According to LAK on r2SCAN geometries, a Ga atom (bonded to 4 O; 2.65 Å from the defect) at an O vacancy (charge 0; the missing O was bonded to 1 In, 1 Ga and 1 Zn; nearest metals Zn at 1.7 Å, Ga at 1.7 Å, In at 2.5 Å, Ga at 2.6 Å and In at 2.9 Å) in glassy InGaZnO₄ (remark: such values missed their lab check; a learned potential made the glass; includes a lasting rearrangement of the glass) has a quadrupole coupling C_Q of ⁷¹Ga of 19.1 MHz.